Computed values

HSE06 on r²SCAN+rVV10 geometries gives 2H-phase MoS$_2$ (P63/mmc) with 2.08% N-for-S substitution (dopant concentration 7.7×10²⁰ cm⁻³) (neutral dopants periodically arranged in the layered bulk, cell fixed to the undoped r2SCAN+rVV10 one, spin-orbit interaction omitted) (remark: not checked against measurements; its carriers are neither clearly free nor bound) an energy of the conduction valley at K relative to the band edge in the undoped host of 0.001 eV and a change in the K-point conduction valley energy measured from the band edge due to doping of -0.098 eV.